Simulation summary

harmonic transition-state theory on r2SCAN+rVV10//rev-vdW-DF2 gives dissociation of adsorbed SiH$_{3}$OC(CH$_{3}$)(CHC(CH$_{3}$)(O)) into acac* and SiH$_{3}$* on Ru(10$\bar{1}$1) (acac: acetylacetonate) (remark: the same calculation in rev-vdW-DF2 missed its lab check on barriers; the path may rise further; it probably has a faster way to split; only an estimate, as no saddle converged) a log10 of the backward rate constant in s⁻¹ (300 °C, per site at unit coverages) of -22.8 and a log10 of the reaction probability per collision from the gas (300 °C) of 0.0.